NbSe2Cl2 (P-1) | r²SCAN+rVV10 | rms vibrational amplitude of niobium along a single axis at T = 298 K: 0.089 Å | rms vibrational amplitude of selenium along a single axis at T = 298 K: 0.112 Å | rms vibrational amplitude of chlorine along a single axis at T = 298 K: 0.110 Å
La3Nb2N6 (I4/mmm) | r2SCAN meta-GGA | rms vibrational amplitude of lanthanum along a single axis at T = 298 K: 0.074 Å | rms vibrational amplitude of niobium along a single axis at T = 298 K: 0.057 Å | rms vibrational amplitude of nitrogen along a single axis at T = 298 K: 0.097 Å
Al2ZnSe4 (I-4) | r2SCAN meta-GGA | rms vibrational amplitude of zinc along a single axis at T = 298 K: 0.112 Å | rms vibrational amplitude of aluminum along a single axis at T = 298 K: 0.097 Å | rms vibrational amplitude of selenium along a single axis at T = 298 K: 0.098 Å
BiSr3O6 (R-3) | r2SCAN meta-GGA | rms vibrational amplitude of strontium along a single axis at T = 298 K: 0.093 Å | rms vibrational amplitude of bismuth along a single axis at T = 298 K: 0.080 Å | rms vibrational amplitude of oxygen along a single axis at T = 298 K: 0.104 Å
CaTa2O11P2 (C2/c) | r2SCAN meta-GGA | rms vibrational amplitude of calcium along a single axis at T = 298 K: 0.090 Å | rms vibrational amplitude of tantalum along a single axis at T = 298 K: 0.062 Å | rms vibrational amplitude of phosphorus along a single axis at T = 298 K: 0.064 Å | rms vibrational amplitude of oxygen along a single axis at T = 298 K: 0.094 Å
ScCa2SbO6 (P2_1/c) | r2SCAN meta-GGA | rms vibrational amplitude of calcium along a single axis at T = 298 K: 0.081 Å | rms vibrational amplitude of scandium along a single axis at T = 298 K: 0.060 Å | rms vibrational amplitude of antimony along a single axis at T = 298 K: 0.050 Å | rms vibrational amplitude of oxygen along a single axis at T = 298 K: 0.079 Å
hexagonal VB2 | r2SCAN meta-GGA | rms vibrational amplitude of vanadium along a single axis at T = 298 K: 0.048 Å | rms vibrational amplitude of boron along a single axis at T = 298 K: 0.056 Å
double perovskite NdSr2SbO6 | r2SCAN meta-GGA | rms vibrational amplitude of strontium along a single axis at T = 298 K: 0.089 Å | rms vibrational amplitude of neodymium along a single axis at T = 298 K: 0.067 Å | rms vibrational amplitude of antimony along a single axis at T = 298 K: 0.055 Å | rms vibrational amplitude of oxygen along a single axis at T = 298 K: 0.094 Å
FrClF4 (C2/c) | r2SCAN meta-GGA | rms vibrational amplitude of francium along a single axis at T = 298 K: 0.200 Å | rms vibrational amplitude of chlorine along a single axis at T = 298 K: 0.194 Å | rms vibrational amplitude of fluorine along a single axis at T = 298 K: 0.245 Å
HgCu2SiSe4 (I-42m) | r2SCAN meta-GGA | rms vibrational amplitude of copper along a single axis at T = 298 K: 0.137 Å | rms vibrational amplitude of mercury along a single axis at T = 298 K: 0.150 Å | rms vibrational amplitude of silicon along a single axis at T = 298 K: 0.092 Å | rms vibrational amplitude of selenium along a single axis at T = 298 K: 0.103 Å
TiMn3O8 (P6_3mc) | r²SCAN+U | rms vibrational amplitude of manganese along a single axis at T = 298 K: 0.057 Å | rms vibrational amplitude of titanium along a single axis at T = 298 K: 0.064 Å | rms vibrational amplitude of oxygen along a single axis at T = 298 K: 0.068 Å
LaB2O4F (Pbca) | r2SCAN meta-GGA | rms vibrational amplitude of lanthanum along a single axis at T = 298 K: 0.076 Å | rms vibrational amplitude of boron along a single axis at T = 298 K: 0.091 Å | rms vibrational amplitude of oxygen along a single axis at T = 298 K: 0.112 Å | rms vibrational amplitude of fluorine along a single axis at T = 298 K: 0.116 Å